IGZO in P2/m, substitutional aluminum on the gallium site adjacent to an oxygen self-interstitial, ordered cations, spin moment of 0 μB in the +2 charge state and 1 μB in the +1 charge state / DFT-HSE06 (remark: from an extrapolated curve; such values missed their lab check) / lattice relaxation energy in charge state +2, starting from the relaxed structure of charge state +1 2.21 eV / lattice relaxation energy in charge state +1, starting from the relaxed structure of charge state +2 4.42 eV
cubic Y2O3 in Ia-3, Bi on Y's site, on the Y site with 6 O neighbours at a mean 2.28 Å, net spin 0 μB at charge -2 and 1 μB at charge -3, in a metastable form at charge -3 / DFT-HSE06 (remark: one charge is never the lowest (negative U); one charge would lose its carrier to a band; from an extrapolated curve; such values missed their lab check) / lattice relaxation energy in charge state -3, starting from the relaxed structure of charge state -2 1.34 eV / Huang–Rhys S of the final charge state -3 after a vertical transition at the geometry of charge state -2 58
silicon, substitutional indium impurity adjacent to a substitutional indium impurity, spin magnetic moments of 0 and 1 μB in charge states 0 and -1, respectively / HISS (remark: such values missed their lab check) / lattice relaxation energy in charge state 0, starting from the relaxed structure of charge state -1 0.20 eV / Huang–Rhys S of the final charge state 0 after a vertical transition at the geometry of charge state -1 12 / ħω_eff, charge state q = 0, along the 0/-1 configuration coordinate 17 meV / lattice relaxation energy in charge state -1, starting from the relaxed structure of charge state 0 0.23 eV / Huang–Rhys S of the final charge state -1 after a vertical transition at the geometry of charge state 0 11 / ħω_eff, charge state q = -1, along the 0/-1 configuration coordinate 21 meV
4H-SiC in P63mc, vanadium (V, which isn't a vacancy) on Si's site next to a vacancy of C, on the hexagonal site of C and the hexagonal site of Si, net spin 2 μB at charge +1 and 1 μB at charge 0 / DFT-HSE06 (remark: the spin is unsure; such values missed their lab check) / lattice relaxation energy in charge state +1, starting from the relaxed structure of charge state 0 0.52 eV / Huang–Rhys S of the final charge state +1 after a vertical transition at the geometry of charge state 0 12 / ħω_eff, charge state q = +1, along the +1/0 configuration coordinate 39 meV / lattice relaxation energy in charge state 0, starting from the relaxed structure of charge state +1 0.51 eV / Huang–Rhys S of the final charge state 0 after a vertical transition at the geometry of charge state +1 11 / ħω_eff, charge state q = 0, along the +1/0 configuration coordinate 40 meV
ordered Hf0.5Zr0.5O2 in Pc, substitutional silicon on the hafnium site adjacent to a missing oxygen atom, on the O sublattice with 2 Hf and 1 Zr neighbours, average bond length 2.11 Å, total magnetization 0 μB for q = 0 and 1 μB for q = -1, in a metastable structure at q = -1 / DD-r2SCAN (remark: it has rearranged away from the named sites; such values missed their lab check) / lattice relaxation energy in charge state 0, starting from the relaxed structure of charge state -1 0.94 eV / Huang–Rhys S of the final charge state 0 after a vertical transition at the geometry of charge state -1 21 / ħω_eff, charge state q = 0, along the 0/-1 configuration coordinate 37 meV / lattice relaxation energy in charge state -1, starting from the relaxed structure of charge state 0 0.84 eV / Huang–Rhys S of the final charge state -1 after a vertical transition at the geometry of charge state 0 19 / ħω_eff, charge state q = -1, along the 0/-1 configuration coordinate 37 meV
sapphire (aluminum oxide), substitutional gold on the aluminum site, spin magnetic moments of 1 and 2 μB in charge states +1 and 0, respectively / HISS (remark: such values missed their lab check) / lattice relaxation energy in charge state +1, starting from the relaxed structure of charge state 0 1.46 eV / Huang–Rhys S of the final charge state +1 after a vertical transition at the geometry of charge state 0 23 / ħω_eff, charge state q = +1, along the +1/0 configuration coordinate 55 meV / lattice relaxation energy in charge state 0, starting from the relaxed structure of charge state +1 1.62 eV / Huang–Rhys S of the final charge state 0 after a vertical transition at the geometry of charge state +1 27 / ħω_eff, charge state q = 0, along the +1/0 configuration coordinate 53 meV
diamond (carbon), vacancy adjacent to the vacancy, spin magnetic moments of 0 and 1 μB in charge states +2 and +1, respectively / DFT-HSE06 (remark: such values missed their lab check) / lattice relaxation energy in charge state +2, starting from the relaxed structure of charge state +1 0.11 eV / Huang–Rhys S of the final charge state +2 after a vertical transition at the geometry of charge state +1 1.4 / ħω_eff, charge state q = +2, along the +2/+1 configuration coordinate 74 meV / lattice relaxation energy in charge state +1, starting from the relaxed structure of charge state +2 0.11 eV / Huang–Rhys S of the final charge state +1 after a vertical transition at the geometry of charge state +2 1.4 / ħω_eff, charge state q = +1, along the +2/+1 configuration coordinate 76 meV
wurtzite GaN in P63mc, Mn on Ga's site next to S on N's site, net spin 3 μB at charge +2 and 4 μB at charge +1 / DFT-r2SCAN (remark: the pair isn't bound at some charges; such values missed their lab check) / lattice relaxation energy in charge state +2, starting from the relaxed structure of charge state +1 0.47 eV / Huang–Rhys S of the final charge state +2 after a vertical transition at the geometry of charge state +1 10 / ħω_eff, charge state q = +2, along the +2/+1 configuration coordinate 37 meV / lattice relaxation energy in charge state +1, starting from the relaxed structure of charge state +2 0.56 eV / Huang–Rhys S of the final charge state +1 after a vertical transition at the geometry of charge state +2 12 / ħω_eff, charge state q = +1, along the +2/+1 configuration coordinate 39 meV
quartz (silicon dioxide) in P3221, missing silicon atom adjacent to hydrogen at an interstitial site, spin magnetic moments of 2 and 1 μB in charge states +1 and 0, respectively / DFT-r2SCAN (remark: such values missed their lab check) / lattice relaxation energy in charge state 0, starting from the relaxed structure of charge state +1 4.04 eV
aluminum nitride, aluminum on the nitrogen site, spin magnetic moments of 0 and 1 μB in charge states +4 and +3, respectively / DFT-r2SCAN (remark: the same atoms are lower as another defect; one charge is never the lowest (negative U); an unsure charge correction; such values missed their lab check) / lattice relaxation energy in charge state +4, starting from the relaxed structure of charge state +3 1.41 eV / lattice relaxation energy in charge state +3, starting from the relaxed structure of charge state +4 1.12 eV
β-silicon nitride, substitutional carbon on the silicon site adjacent to substitutional titanium on the silicon site, spin-polarized, total moment 0 μB at charge state 0 and 1 μB at charge state -1, not the lowest-energy structure but a metastable one at charge state 0 / HISS (remark: such values missed their lab check) / lattice relaxation energy in charge state 0, starting from the relaxed structure of charge state -1 0.77 eV / Huang–Rhys S of the final charge state 0 after a vertical transition at the geometry of charge state -1 9.3 / ħω_eff, charge state q = 0, along the 0/-1 configuration coordinate 73 meV / lattice relaxation energy in charge state -1, starting from the relaxed structure of charge state 0 0.79 eV / Huang–Rhys S of the final charge state -1 after a vertical transition at the geometry of charge state 0 9.7 / ħω_eff, charge state q = -1, along the 0/-1 configuration coordinate 72 meV
monoclinic gallium(III) oxide, substitutional sulfur on the oxygen site adjacent to a missing oxygen atom, 3-fold Ga-coordinated O site (mean distance 1.91 Å) and 4-fold Ga-coordinated O site (mean distance 2.01 Å), total magnetic moment 0 μB for q = +2 and 1 μB for q = +1, metastable configuration for q = +1 / DD-r2SCAN (remark: one charge is never the lowest (negative U); such values missed their lab check) / lattice relaxation energy in charge state +2, starting from the relaxed structure of charge state +1 1.24 eV / Huang–Rhys S of the final charge state +2 after a vertical transition at the geometry of charge state +1 35 / ħω_eff, charge state q = +2, along the +2/+1 configuration coordinate 30 meV / ħω_eff, charge state q = +1, along the +2/+1 configuration coordinate 26 meV
wurtzite ZnO in P63mc, F on O's site next to interstitial H, net spin 1 μB at charge +1 and 0 μB at charge 0 / DFT-r2SCAN (remark: one charge is never the lowest (negative U); the pair isn't bound at some charges; from an extrapolated curve; such values missed their lab check) / lattice relaxation energy in charge state +1, starting from the relaxed structure of charge state 0 0.71 eV
cubic boron arsenide, missing arsenic atom, spin magnetic moments of 0 and 1 μB in charge states +1 and 0, respectively / HISS (remark: the same atoms are lower as another defect; such values missed their lab check) / lattice relaxation energy in charge state +1, starting from the relaxed structure of charge state 0 0.08 eV / Huang–Rhys S of the final charge state +1 after a vertical transition at the geometry of charge state 0 2.5 / ħω_eff, charge state q = +1, along the +1/0 configuration coordinate 31 meV / lattice relaxation energy in charge state 0, starting from the relaxed structure of charge state +1 0.07 eV / Huang–Rhys S of the final charge state 0 after a vertical transition at the geometry of charge state +1 2.4 / ħω_eff, charge state q = 0, along the +1/0 configuration coordinate 31 meV
monoclinic hafnia in P21/c, iron at an interstitial site, spin magnetic moments of 3 and 2 μB in charge states +1 and 0, respectively / DD-r2SCAN (remark: from an extrapolated curve; such values missed their lab check) / lattice relaxation energy in charge state 0, starting from the relaxed structure of charge state +1 1.31 eV
gallium(III) arsenide, substitutional silicon on the arsenic site adjacent to a missing gallium atom, spin magnetic moments of 0 and 1 μB in charge states 0 and -1, respectively / DD-r2SCAN (remark: it has rearranged away from the named sites; the same atoms are lower as another defect; one charge is never the lowest (negative U); from an extrapolated curve; such values missed their lab check) / lattice relaxation energy in charge state 0, starting from the relaxed structure of charge state -1 0.54 eV